First-principles data

When the reaction Zr-O-H* + Zr(NMe2)4 → Zr-O-Zr(NMe2)3* + HNMe2 (next cycle's ligand exchange; following O-H* + ZrCl4 → O-ZrCl3* + HCl and then O-ZrCl3* + H2O → O-ZrCl2(OH)* + HCl and then O-ZrCl2(OH)* + H2O → O-ZrCl(OH)2* + HCl and then O-ZrCl(OH)2* + H2O → O-Zr(OH)3* + HCl; the grafted Zr is bonded to one O and one OH of the surface) on (101)-oriented alpha-cristobalite SiO2 with a silanol number of 4.9 OH/nm2 (all single silanols) (1.63 nm² cell) is calculated with rev-vdW-DF2//r2SCAN+rVV10 (remark: r2SCAN+rVV10 missed its lab check on barriers), the activation barrier (from the adsorbed state) is 0.09 eV, the transition-state energy (relative to the separated reactants) is -1.76 eV, the reverse barrier (from the adsorbed products) is 0.96 eV and the overall barrier (largest rise from any state to a later one, desorption included) is 1.28 eV.
When the reaction TiCl4 → TiCl3* + Cl* (dissociative adsorption) on uncovered Ge(100)-p(2×2) with buckled surface dimers (1.28 nm² cell) is calculated with r2SCAN+rVV10 (remark: this method missed its lab check on barriers; no saddle was found; the barrier from the intact adsorbed state is unknown), the activation barrier (from the start of the path) is 0.00 eV.
When the reaction Si-H* + SiH2(NHtBu)2 → Si-NHtBu* + SiH3(NHtBu) (ligand's swap with surface hydrogen) on H-terminated Si(100)-(2×1) with one H per dimer atom (1.18 nm² cell) is calculated with RPBE//r2SCAN+rVV10 (remark: not checked against measurements), the activation barrier (from the adsorbed state) is 2.05 eV, the transition-state energy (relative to the separated reactants) is 2.43 eV, the reverse barrier (from the adsorbed products) is 1.70 eV and the overall barrier (largest rise from any state to a later one, desorption included) is 2.43 eV.
We ran HSE06-D3(BJ)//r2SCAN+rVV10 with a ωB97M-V cluster correction on the etch step (*N)2(*NH)SiCl + HF(g) + HF(g) → (*N)(*NH)SiClF + *NH + HF(g) (HF breaking the Si-N back bond (to *N), with a second HF as the proton's relay) on β-Si3N4(0001) with a mixed termination of 6.0 NH and 6.0 Cl per nm² (1.50 nm² cell) (remark: r2SCAN+rVV10 missed its lab check on barriers; a higher saddle may lie on the way; the saddle covers only a later part of the step) and found that its activation barrier (from the adsorbed state) is 2.16 eV and its transition-state energy (relative to the separated reactants) is 1.64 eV.
We ran HSE06-D3(BJ)//r2SCAN+rVV10 on the reaction O-H* + (O)2MoCl3* → (O)3MoCl2* + HCl (later ligand exchange; following O-H* + MoCl5 → O-MoCl4* + HCl and then O-H* + O-MoCl4* → (O)2MoCl3* + HCl; the grafted Mo is bonded to two O and one OH of the surface) on hydroxylated α-Al2O3(0001) surface (15.3 bridging OH nm⁻²) (1.37 nm² cell) (remark: r2SCAN+rVV10 missed its lab check on barriers; a higher saddle may lie on the way) and found that its activation barrier is 0.61 eV, its reverse barrier (from the adsorbed products) is 0.11 eV and its overall barrier (largest rise from any state to a later one, desorption included) is 1.03 eV.